Q: What does r2SCAN+rVV10 give for Pu2NiCsSe4 (Cmcm)?
A: The nearest neighbours (Ni–Se) is 2.40 Å, the nearest neighbours (Pu–Se) is 2.85 Å and the nearest neighbours (Cs–Se) is 3.48 Å.

Q: What does r2SCAN+rVV10 give for HfTaTe4 (P2/m)?
A: The nearest neighbours (Ta–Te) is 2.81 Å and the nearest neighbours (Hf–Te) is 2.85 Å.

Task: estimate the r2SCAN+rVV10 result for TbScSb (P4/nmm).
Answer: nearest neighbours (Sc–Sb) 3.05 Å and nearest neighbours (Tb–Sb) 3.14 Å

Task: estimate the r2SCAN+rVV10 result for AcLa2Tl3S6 (C2/m).
Answer: nearest neighbours (La–S) 2.90 Å, nearest neighbours (Ac–S) 2.97 Å and nearest neighbours (Tl–S) 3.22 Å